Calculated properties

thermal ALD of NiAl on Al/Ni-terminated NiAl(110) from Ni(iPr-amd)2, then Al(CH3)2Cl, then H2, doses: 10 Pa for 2 s then 100 Pa for 10 s then 100 Pa for 10 s, with 5 s purges, iPr-amd: N,N'-diisopropylacetamidinate by a mean-field microkinetic model on rev-vdW-DF2 (worse than guessing on published processes) (remark: this model missed its lab check; the precursor already loosens a ligand as it lands; the model has no sink for the precursor's carbon, so any that stays limits growth; no growth of NiAl, with solid AlN favoured; that may be false, as this functional puts deposition too far uphill) => net Al growth per cycle (100 °C) 0.00 atoms/nm², net Ni growth per cycle (100 °C) 0.00 atoms/nm²
thermal ALD of ZrAl3 on Al-terminated D023-ZrAl3(110) from ZrI4, then AlI3, then H2, doses: 10 Pa for 2 s then 100 Pa for 10 s then 100 Pa for 10 s, with 5 s purges by a mean-field microkinetic model on RPBE//rev-vdW-DF2 (worse than guessing on published processes) (remark: this model missed its lab check; saturation is unsure, as dense layers rebuild the surface; no growth of ZrAl3; that may be false, as this functional puts deposition too far uphill) => net Al growth per cycle (100 °C) 0.00 atoms/nm², net Zr growth per cycle (100 °C) 0.00 atoms/nm², net Al growth per cycle (200 °C) -0.033 atoms/nm², net Zr growth per cycle (200 °C) -0.011 atoms/nm²
thermal ALD of CuAl2 on Al/Cu-terminated θ-CuAl2(101) from Cu(P(CH3)3)Cp, then Al(CH3)3, then H2, doses: 10 Pa for 2 s then 100 Pa for 10 s then 100 Pa for 10 s, with 5 s purges by a mean-field microkinetic model on rev-vdW-DF2 (worse than guessing on published processes) (remark: this model missed its lab check; the precursor already loosens a ligand as it lands; the model has no sink for the precursor's carbon, so any that stays limits growth; saturation is unsure, as dense layers rebuild the surface; self-limited growth, off the film's composition, with solid C favoured; the amount may depend on the film's assumed reach) => net Al growth per cycle (200 °C) 3.5 atoms/nm², net Cu growth per cycle (200 °C) 9.9 atoms/nm²
thermal atomic layer deposition of Ni₂Al₃ on the Al-terminated Ni₂Al₃(101̄1) surface from Ni(iPr-amd)2, followed by Al(CH₃)₂Cl and then H₂, doses: 10 Pa for 2 s then 100 Pa for 10 s then 100 Pa for 10 s, with 5 s purges, iPr-amd: N,N'-diisopropylacetamidinate by a mean-field microkinetic model on rev-vdW-DF2 (worse than guessing on published processes) (remark: this model missed its lab check; the precursor already loosens a ligand as it lands; the model has no sink for the precursor's carbon, so any that stays limits growth; saturation is unsure, as dense layers rebuild the surface; growth, off the film's composition, with solid AlN favoured; the co-reactant alone keeps depositing its own metal) => net Al growth per cycle (400 °C) 2.1 atoms/nm², net Ni growth per cycle (400 °C) 0.87 atoms/nm²